r²SCAN predicts that PaSiB (space group P-6m2, no. 187) has a product of resistivity and electron mean free path along the least favourable axis of 16.0 ×10⁻¹⁶ Ω m².

r2SCAN+rVV10 predicts that Sr2Ag4GeSb3 (space group P-4m2, no. 115) has a product of resistivity and electron mean free path along the least favourable axis of 85.2 ×10⁻¹⁶ Ω m².

r²SCAN predicts that Ti3BO (space group Cmcm, no. 63) has a product of resistivity and electron mean free path along the least favourable axis of 18.0 ×10⁻¹⁶ Ω m².

r²SCAN gives Hf5Al (space group Cmmm, no. 65) a product of resistivity and electron mean free path along the least favourable axis of 16.7 ×10⁻¹⁶ Ω m².

r²SCAN gives BaPd6In6 (space group Immm, no. 71) a product of resistivity and electron mean free path along the least favourable axis of 32.4 ×10⁻¹⁶ Ω m².

r²SCAN predicts that Sc5ZrPd6 (space group Immm, no. 71) has a product of resistivity and electron mean free path along the least favourable axis of 11.2 ×10⁻¹⁶ Ω m².

r²SCAN predicts that GdY2Mg3Ru2Pt (space group Amm2, no. 38) has a product of resistivity and electron mean free path along the least favourable axis of 76.3 ×10⁻¹⁶ Ω m².

r²SCAN predicts that TiTa4W5 (space group P4/mmm, no. 123) has a product of resistivity and electron mean free path along the least favourable axis of 9.15 ×10⁻¹⁶ Ω m².

r²SCAN predicts that ZrFeIr4Zn2 (space group P4/mmm) has a product of resistivity and electron mean free path along the least favourable axis of 25.8 ×10⁻¹⁶ Ω m² and a current spin polarisation P of 52 %.

r²SCAN predicts that Y8GeSe3S4 (space group R-3m, no. 166) has a product of resistivity and electron mean free path along the least favourable axis of 27.1 ×10⁻¹⁶ Ω m².

r²SCAN predicts that Zr5Ga (space group P4/mmm, no. 123) has a product of resistivity and electron mean free path along the least favourable axis of 21.1 ×10⁻¹⁶ Ω m².

r²SCAN gives Zn4Ga2Al3 (space group P3m1) a product of resistivity and electron mean free path along the least favourable axis of 7.48 ×10⁻¹⁶ Ω m².

r²SCAN gives Ca3Au2In3 (space group P-62m, no. 189) a product of resistivity and electron mean free path along the least favourable axis of 16.7 ×10⁻¹⁶ Ω m².

r²SCAN gives ScAuSb2 (space group Cm, no. 8) a product of resistivity and electron mean free path along the least favourable axis of 18.3 ×10⁻¹⁶ Ω m².

r²SCAN gives SrRhIr2Ga4 (space group R-3m, no. 166) a product of resistivity and electron mean free path along the least favourable axis of 41.7 ×10⁻¹⁶ Ω m².

r²SCAN predicts that MgTiPd14 (space group P4/mmm, no. 123) has a product of resistivity and electron mean free path along the least favourable axis of 13.8 ×10⁻¹⁶ Ω m².

r2SCAN+rVV10 predicts that Zr2NbTe4 (space group C2/m, no. 12) has a product of resistivity and electron mean free path along the least favourable axis of 89.7 ×10⁻¹⁶ Ω m².

r²SCAN predicts that Rh3IrIn4 (space group P4/mmm, no. 123) has a product of resistivity and electron mean free path along the least favourable axis of 20.8 ×10⁻¹⁶ Ω m².

r²SCAN predicts that LaPdGa3Ge (space group I4mm, no. 107) has a product of resistivity and electron mean free path along the least favourable axis of 44.2 ×10⁻¹⁶ Ω m².

r²SCAN predicts that La3Ag2Al7 (space group R-3m, no. 166) has a product of resistivity and electron mean free path along the least favourable axis of 34.2 ×10⁻¹⁶ Ω m².

r²SCAN gives BaAgIn2Ga (space group I4mm, no. 107) a product of resistivity and electron mean free path along the least favourable axis of 21.2 ×10⁻¹⁶ Ω m².

r²SCAN predicts that La2AgIn2 (space group C2/m) has a product of resistivity and electron mean free path along the least favourable axis of 38.7 ×10⁻¹⁶ Ω m².

r2SCAN+rVV10 predicts that NbTe4 (space group P4/mcc, no. 124) has a product of resistivity and electron mean free path along the least favourable axis of 77.2 ×10⁻¹⁶ Ω m².

r²SCAN predicts that Ta3Nb2Mo2 (space group R-3m, no. 166) has a product of resistivity and electron mean free path along the least favourable axis of 7.33 ×10⁻¹⁶ Ω m².